| Crystal | System | Method | Remark | Reaction energy from the separated reactants to the adsorbed products [eV] | Reaction energy from the separated reactants to the separated products [eV] | Product desorption energy [eV] |
|---|---|---|---|---|---|---|
| product state of Ru(chd)(CO)₃ → Ru(chd)(CO)₂* + CO on amorphous HfO₂ with 6.7 OH per nm² | reaction Ru(chd)(CO)2* + H2 → RuH(CO)2(chd·H)* (and then RuC8H10O2 leaves to the gas), in-plane cell area 1.19 nm² | optB88-vdW//r²SCAN+rVV10 | not checked against measurements; one patch of a glass that a learned potential made | -0.23 | 0.93 | 1.16 |